Within r²SCAN, RuNb2Cr2N5 (Imm2) (remark: doubtful: it includes the strain energy of another functional's geometry) is found to have a ΔE_f of -0.7 eV/atom.